Simulation summary

crystal, space group, theory, lowest optical phonon at the zone centre (negative if imaginary) [cm⁻¹]
SrAgO₂, No. 123, SevenNet-l3i5 (machine-learned potential), 85.65